At the MS0 level, Cs2ScCl5 (P4/mmm) (remark: doubtful) shows a harmonic mean of the directional hole effective masses of 2.072 m₀.

At the r²SCAN level, Ca2TiRh3 (R-3m) (+2.4% biaxial strain in the (11-20) plane) shows a DOS near EF (about ±0.2 eV) of 0.804 states/eV per atom, an energy difference ΔE with respect to the unstrained lattice of 12.14 meV per atom and a mean biaxial stress (tension positive) of 4.453 GPa.

In experiments on HgS (cinnabar (alpha), P3121) at ambient pressure, the band gap is 2.1 eV (direct). According to HSE06+D3, alpha-HgS (0.5 GPa) has a computed Eg^dir of 2.476 eV and a harmonic mean of the directional hole effective masses of 1.101 m₀.

According to r²SCAN, Au₃PdKC₆N₆ (#149) has a volume of 18 Å³/atom.

According to r²SCAN, Ti₂Te (#63) (remark: doubtful: it includes the strain energy of another functional's geometry) has a heat of formation of -0.4 eV per atom.

At the MACE-MPA-0 (machine-learned potential) level, PdFe₃Ir₃ (#63) shows a lowest Γ-point phonon frequency excluding acoustic modes (imaginary reported as negative) of 52.20 cm-1.

At the rVV10 level, CH₄N₂Te (#14) shows a G_VRH of 3.25 GPa, an aggregate Young's modulus Y (VRH) of 9.01 GPa and a polycrystalline Poisson's ratio ν (Hill average) of 0.384.

According to HSE, Ti2RuNiBi2 (I-42d) (+0.8% biaxial strain in the (001) plane) has a computed Eg^dir of 0.828 eV, a harmonic mean of the directional hole effective masses of 0.575 m₀, an energy difference ΔE with respect to the unstrained lattice of 1.737 meV per atom and a mean biaxial stress (tension positive) of 1.811 GPa.

According to GGA-PBEsol, D019 InTi₃ (-1% [11̄00] uniaxial strain) has a volume of 17 Å³/atom.

At the HSE level, Pb₅Ir₂ (#15) (with the lattice vectors of Ir₂In₅) shows a DOS near EF (about ±0.4 eV) of 0.435 states/eV per atom.

According to r²SCAN, ZnMg₃N₂O (#123) has a volumetric mass density of 3.897 g/cc, a mean nearest-neighbor separation of 1.962 Å, a lattice parameter a of 3.088 Å, a c of 8.145 Å and a mean bond length between the Zn site and its 2 nearest neighbours of 1.829 Å.

According to r²SCAN, TiTa₂SiC₄ (#156) (-1% equibiaxial strain in (101̄0)) has a c of 10.66 Å, a volumetric mass density of 7.913 g/cc, a mean nearest-neighbor separation of 1.987 Å, a minimum first-shell coordination distance d_min of Si of 1.888 Å, a d_max from Si to its first coordination shell of 1.991 Å and a strain perpendicular to the (101̄0) plane of 0.968 %.

According to HISS, Sn₂Rh₂U (#139) (remark: not the ground state) has a DOS near EF (about ±0.4 eV) of 0.324 states/eV per atom and a maximum atom-resolved spin moment of 2.913 Bohr magnetons.

According to GGA-PBEsol, CoRuMo (#11) has a volumetric mass density of 11.01 g/cc, a mean nearest-neighbor separation of 2.554 Å, a lattice parameter a of 4.582 Å, a unit-cell parameter b of 4.185 Å, a c of 4.625 Å and a conventional-cell β of 119.4 deg.

At the r2SCAN+D3(BJ) level, SnTa₂S₂Se₄ (#156) shows a reflectance at 589 nm of 25.93 %, an index of refraction at 589 nm of 3.040, an optical constant k at λ = 589 nm of 0.308, an index of refraction at 193 nm of 2.097 and an optical constant k at λ = 193 nm of 2.179.

At the r²SCAN level, TaHf₂VSi₄ (#47) (6 GPa) shows a DOS near EF (about ±0.2 eV) of 0.433 states/eV per atom.